Simulation summary

1. zinc-blende gallium arsenide in F-43m, O_As-V_Ga pair, charge 0, spin 1, about Cs symmetry, nucleus: As with 3 Ga at 2.44 to 2.47 Å, 3.61 Å from the atom with the most spin: hybrid DFT (HSE06) (remark: the isotropic part lacks core polarization; in a test radical the isotropic part was over 25% off the all-electron value) Fermi contact hyperfine constant of ⁷⁵As 261 MHz, ⁷⁵As anisotropic HFCC (A∥ − A_iso)/2 59.6 MHz